Calculated properties

Within optB88-vdW//rev-vdW-DF2, CF₂C(OH)CHC(CF₃)OH adsorbed on η2-CuAl(001) terminated by Al and Cu (axes b < c < a) (remark: the same calculation in rev-vdW-DF2 missed its lab check on binding energies) is found to have a G_ads (harmonic), 10 Pa, 200 °C of -1.08 eV, a G_ads (harmonic), 10 Pa, 300 °C of -0.76 eV and a G_ads (harmonic), 10 Pa, 400 °C of -0.43 eV.
Within ωB97X-D3(BJ), gaseous RhCp(CO)(thf) (name: carbonyl(cyclopentadienyl)(tetrahydrofuran)rhodium) is found to have a zero-point energy E_ZP of 5.791 eV.
A C atom (in C6H14O2Ti; bonded to 3 H and C; 2.4 Å above the adsorbate-free surface's top heavy atom; one of 2 alike) of the adsorbed product of the step O-H* + O-Ti(OiPr)3* → (O)2Ti(OiPr)2* + iPrOH (earlier: Ti(OiPr)4 binds at O-H and loses OiPr as iPrOH) on hydroxylated m-HfO₂(1̄11) slab with 2.3 singly coordinated and 2.3 bridge-bonded OH groups per nm² of surface (at a coverage of 0.76/nm²) was studied in r2SCAN ΔSCF on r2SCAN+rVV10 geometries (remark: its lab check passed, but had no case like this; the product may have lower forms), where its binding energy E_b of the carbon 1s level with respect to the vacuum level of the surface without adsorbates (calibrated to one measured line) equals 289.41 eV.
Within BEEF-vdW on rescaled rev-vdW-DF2 geometries, one Cu atom filling a monovacancy 4.5 Å beneath the Ti(0001) surface (remark: the same calculation in rev-vdW-DF2 missed its lab check on pure metals; magnetic, but relaxed without spin) is found to have a substitution energy of Cu for Ti relative to bulk Cu and bulk Ti of 0.09 eV.
Within optB88-vdW//rev-vdW-DF2, the surface reaction Al(CH₃O)Cl* → Al(CH₃O)* + Cl* on aluminum-terminated D023-ZrAl₃(110) (remark: this method puts whole depositions too far uphill) is found to have an energy of reaction with all species adsorbed separately of 0.52 eV.
the aqueous cleavage of the Ga-O bond of Ga(OH)2(H2O)-OSn(OH)3 (a cluster model of an oxide of In, Ga, Zn or Sn, such as IGZO or ITO) by HF2⁻ (extra explicit waters: 3, etchant: 1 M, path: new group binds to the metal first) was studied in ωB97M-V/SMD//B3LYP-D4 (remark: this method missed its lab check; includes the metal's uptake of water; the metal may hold too few waters; forms with a further bridge, which can be much lower, were left out), where its electronic energy of the first intermediate (bond intact, new non-water ligand on the metal) relative to the separated reactants equals -171.6 kJ/mol, its relative electronic energy of TS2 (Ga-F forming and H transfer) vs. separated reactants equals -163.4 kJ/mol, its electronic energy of the second intermediate (bond intact, new non-water ligand on the metal) relative to separated reactants equals -197.4 kJ/mol and its TS3 electronic energy (Ga-O bond breaks, vs. free reactants) equals -162.1 kJ/mol.
A Zn atom (neighbours O at 1.90, 1.95 and 1.99 Å; nearest metal Zn at 2.82 Å; 2.63 Å from the defect) at interstitial H (charge +1; as a hydroxyl; nearest metals Zn at 2.4 Å, Zn at 2.5 Å, Zn at 2.6 Å, Zn at 2.6 Å and Ga at 2.8 Å) in amorphous gallium-zinc oxide (1:5 Ga:Zn) was studied in HSE06 on r2SCAN geometries (remark: such values missed their lab check; a learned potential made the glass), where its C_Q (e²qQ/h) of ⁶⁷Zn equals 42.6 MHz and its asymmetry parameter η of the electric field gradient tensor equals 0.47.
An O atom (bonded to 2 In and 1 Ga; 3.00 Å from the defect) at interstitial H (charge +1; as a hydroxyl; nearest metals Ga at 2.5 Å, In at 2.6 Å, In at 2.6 Å, In at 2.8 Å and Zn at 3.2 Å) in amorphous In-Ga-Zn oxide (In:Ga:Zn = 2:3:1) was studied in r²SCAN (remark: not checked against measurements; a learned potential made the glass; includes a lasting rearrangement of the glass; without the cell's charged background, about 0.2 eV higher per unit of positive charge; with the core hole its sign may differ), where its O 1s BE shift (initial state only) vs. mean O BE of the defect-free film equals -0.20 eV and its initial-state contribution to the O 1s binding energy shift, referenced to the same atom with no defect present equals -0.14 eV.
Within r²SCAN, an O atom (neighbours Zn at 1.89 Å (which has 4 O), Zn at 1.91 Å (4 O), Zn at 2.00 Å (3 O), Zn at 2.04 Å (4 O); 3.69 Å from the defect) at an O vacancy holding one H (charge -1; as H on metal; the missing O was bonded to 1 Ga and 3 Zn; nearest metals Ga at 1.8 Å, Zn at 2.1 Å, Zn at 2.2 Å, Zn at 2.8 Å and Zn at 3.2 Å) in amorphous gallium-zinc oxide (1:2 Ga:Zn) (remark: not checked against measurements; a learned potential made the glass; metals trap two of the electrons, and in HSE06 such forms are almost never as stable as charge +1; without the cell's charged background, about 0.2 eV higher per unit of positive charge; with the core hole its sign may differ) is found to have an O 1s BE shift (initial state only) vs. mean O BE of the defect-free film of -0.05 eV and an initial-state contribution to the O 1s binding energy shift, referenced to the same atom with no defect present of 0.83 eV.
Within r2SCAN+rVV10, the reaction Si-C + H2S → Si-SH + H-C of one molecule with one Si-C bond in amorphous SiOCN with 11 at.% H (Si₄₀O₄₀N₁₈C₁₀H₁₄ model) (at one 1.86 Å bond picked as typical, with the attacked Si bonded to 2 O, 1 N and 1 C, and the leaving C to 2 H and 2 Si at angles of 109°, 110° and 112° to the bond, before the molecule comes) (remark: the glass is a bond-switching model) is found to have an atoms-in-molecules (AIM) charge on the Si undergoing attack of 3.12 e and a partial charge (Bader) on the leaving C of -1.48 e.
W on the Al site (W_Al) in α-Al₂O₃ (spin magnetic moments of 1 and 2 μB in charge states +2 and +1, respectively) was studied in r²SCAN (remark: a lower state was found; such values missed their lab check), where its emission FWHM at 0 K for electron capture in charge state +2 equals 0.74 eV and its spectral width of the emission at T = 0 K (h⁺ capture, initial q = +1) equals 0.69 eV.
Within r²SCAN, a C–Y defect pair (C_O–Y_Zr) in ordered Hf₀.₅Zr₀.₅O₂ (Pc) (polar orthorhombic phase, Hf and Zr in alternate (001) planes, charge +2, at a 4-fold site of O, C1 symmetry, local vibrational mode: the 2nd highest of 2, an asymmetric O-C-O stretch) is found to have a proportion of the vibrational mode's kinetic energy localised on the carbon of the defect of 0.65, a proportion of the vibrational mode's kinetic energy carried by an O neighbour 1.39 Å away from the C of the defect (greater share of 2 such neighbours) of 0.16 and a kinetic energy distribution (KED) fraction for the more weakly contributing of 2 O atoms located 1.39 Å from the defect C of 0.16.
Within a mean-field microkinetic model on r2SCAN+rVV10//rev-vdW-DF2 (worse than guessing on published processes), Ir growth on Ir(111) by thermal ALD with alternating Ir(EtCp)(chd) and H₂O pulses (doses: 10 Pa for 2 s then 100 Pa for 10 s, with 5 s purges, chd: 1,3-cyclohexadiene) (remark: this model missed its lab check; the model has no sink for the precursor's carbon, so any that stays limits growth; no growth of Ir, with solid C favoured; that may be false, as this functional puts deposition too far uphill) is found to have a net Ir growth per cycle at 100 °C of 0.00 atoms/nm².
Within TASK, a Si dangling bond (backed by three Si, a model of the Pb1 centre) with Sb in place of the Si near the interface of Si₄O₅N₂ layer on Si(001) (in the silicon, 1.1 Å away from interface 2) (remark: one site in one model; shallow levels aren't counted) is found to have a defect charge stable across the Si bandgap of 0.00 e.
CH₃OH on the Al/Ru-terminated (110) surface of RuAl was studied in detailed balance with unit sticking on rev-vdW-DF2 (remark: this method missed its lab check on binding energies), where its log10 of the desorption rate constant in s⁻¹ at 200 °C equals 9.3, its log10 of the desorption rate constant in s⁻¹ at 300 °C equals 10.4 and its log10 of the desorption rate constant in s⁻¹ at 400 °C equals 11.2.
Within ωB97M-V/C-PCM//B3LYP-D4, acid hydrolysis of the In–As bond in the InAs cluster model InCl₂(H₂O)-AsH₂ by aqueous H₃O⁺ (3 additional explicit water molecules, 1 M etchant, hydrolysis) (remark: this method missed its lab check; includes the metal's uptake of water; the metal may hold too few waters) is found to have a Gibbs energy of the first transition state relative to the separated reactants, 2 H transfers, 25 °C of 78.1 kJ/mol.
Within HISS, a Li–F defect pair (Li_Ga–Fᵢ) in wurtzite GaN (spin magnetic moments of 0 and 1 μB in charge states +1 and 0, respectively) (remark: the same atoms are lower as another defect; the spin is unsure; may be a broken-symmetry spin state) is found to have a ΔQ (+1/0) of 2.73 amu^½ Å and a maximum atomic displacement between charge states +1 and 0 of 0.40 Å.
Within RPBE on r2SCAN+rVV10 geometries, a shorted capacitor of wurtzite Zn0.67Mg0.33O (0001) between Si-ended CoSi2(111) electrodes (8 cation planes thick, ordered alloy with zigzag chains of the rarer cation, fluorite-type CoSi2 strained to fit the film, single domain) (remark: the same calculation in r2SCAN+rVV10 missed its lab check; an electrode reconstructed; an interface reacted; a band edge is near the Fermi level in r2SCAN+rVV10, so carriers may spill into the film; includes any change in the interface's bonding) is found to have a switching-induced shift of the electron injection barrier (P away from minus toward the electrode) of -0.37 eV.
Those unreacted O-H bonds that were held in place (3 per cell) around the step Hf-O-H* + ZnEt2 → Hf-O-ZnEt* + C2H6 (earlier: HfCl4 binds at O-H and loses Cl as HCl, then H2O replaces the grafted group's Cl with OH, releasing HCl (three times)) on α-cristobalite SiO2(101) with 4.9 single silanols per nm² (1.6 nm² cell) was studied in finite-field PBEsol (remark: not checked against measurements; another conformer than in r2SCAN+rVV10; the product may have lower forms; each bond is taken as a local mode), where its total IR intensity of their stretching modes after the reaction step (electric field normal to the surface) equals 31 km/mol.
Within DD-RSH-CAM, Br on the S site (Br_S) in ordered ZnSe₀.₂₅S₀.₇₅ (P4̄3m) (ordered phase of the alloy) is found to have a shortest Br–Zn separation, defect charge +1 of 2.62 Å, an off-center displacement of Br (charge state +1) of 0.00 Å, a shortest Br–Zn separation, defect charge -1 of 2.43 Å and an off-center displacement of Br (charge state -1) of 0.67 Å.
one Sc atom replacing one Si atom 0.4 Å under the Si-terminated (101̄2) face of NbSi₂ was studied in rev-vdW-DF2, where its Sc height above the topmost atoms of the clean surface equals 0.11 Å, its off-center displacement of Sc equals 0.52 Å, its minimum Sc–Si interatomic distance equals 2.77 Å, its minimum Sc–Nb interatomic distance equals 2.86 Å, its net charge on scandium (Bader partitioning) equals 1.11 e and its maximum atomic displacement d_max in the host equals 0.13 Å.
The reaction 1/2 F2(g) → F(surface) on bare Pd(111) following fluorine adsorption, 15.3 × 10¹⁴ cm⁻² F added (simulation cell with a 0.79 nm² cross-section parallel to the surface) was studied in RPBE//r2SCAN+rVV10 (remark: r2SCAN+rVV10 missed its lab check; a rebuilt layer, which a real surface needn't reach; its electronic state is in doubt; r2SCAN+rVV10's magnetism here may be an artefact), where its cumulative average reaction energy up to this coverage, starting from zero equals -1.68 eV and its mean ΔE_rxn from 11.5 nm⁻² up to this coverage equals -1.73 eV.
Within r²SCAN, an O atom (bonded to 3 In and 1 Zn; 3.12 Å from the defect) at an O vacancy (charge +2; the missing O was bonded to 1 In and 3 Zn; nearest metals Zn at 2.1 Å, Zn at 2.1 Å, In at 2.5 Å, Zn at 2.8 Å and In at 3.3 Å) in amorphous indium-zinc oxide (1:3 In:Zn) (remark: such values missed their lab check; a learned potential made the glass) is found to have an oxygen-17 quadrupolar coupling C_Q of 2.32 MHz and an asymmetry parameter η of the electric field gradient tensor of 0.54.
Within a collision-limit estimate on PBE0-D3(BJ), the gas-phase reaction Pd(PF3)3 → Pd(PF3)2 + PF3 (remark: not checked against measurements) is found to have an upper-bound log10 k(p→∞) at 200 °C, with k in s⁻¹ of 7.5, an upper-bound log10 k(p→∞) at 300 °C, with k in s⁻¹ of 9.5 and an upper-bound log10 k(p→∞) at 400 °C, with k in s⁻¹ of 10.9.